* Zn6Al10B (space group #164): r2SCAN density 4.44 g/cm³, energy relative to the most stable decomposition products 23 meV atom⁻¹, crystal binding energy relative to isolated atoms 2.98 eV atom⁻¹, Fermi-level density of states 0.29 per eV per atom
* K5Na13Ba9O18 (space group #157): r2SCAN+rVV10 theoretical band gap 2.70 eV
* Ba3PtO4 (space group #12): HSEsol enthalpy of formation -2.26 eV atom⁻¹
* Mg3BeS4 (space group I-42m): HSE06 theoretical smallest direct gap 4.51 eV, density 2.14 g/cm³, energy relative to the most stable decomposition products 57 meV atom⁻¹
* PdAs2(100) surface (space group #205): RPBE Ead of H using RPBE 0.02 eV
* C14 Laves phase Mo2Ni3Si: r2SCAN enthalpy of formation -0.34 eV atom⁻¹
* LuCuSe2 (space group #156): r2SCAN Eb (hydrogenic donor) 77.7 meV, effective Bohr radius of a hydrogenic donor 6.1 Å, static dielectric constant for point-charge screening 15.0
* NaMo6Sb2 (space group #139): r2SCAN net spin moment 0.00 μB/atom